Computed values

Mg2Cd2TeSe3 [C2] (shells: Se 4p Te 5p) was studied in PBEsol-1/2 on Se 4p and Te 5p, where its excess of the least direct gap over the band gap in PBEsol-1/2 on Se 4p and Te 5p equals 0.00 eV.